Calculated properties

When the (110) surface plane of tetragonal Al₃Pt₂Rh (P4/mmm, no. 123) (slab thickness = 10.3 Å) is calculated with v2-sregTM, the work function is 4.9 eV. When the (001) surface plane of orthorhombic CuPSe (Pnma, no. 62) (slab thickness = 10.7 Å) is calculated with HISS, the work function is 5.6 eV. When a film with its surfaces parallel to the (100) planes of MoW₂Ta₃ (slab thickness of about 8 Å, indexed in the ordered cell, W atoms nearest the surface replaced with Ru) is calculated with MS0, the work function is 4.0 eV. We ran DFT (PBEsol) on the (101̄0) surface plane of hexagonal SnPtMg (P6̄2m, no. 189) (slab thickness = 17.2 Å) and found that its work function is 4.5 eV.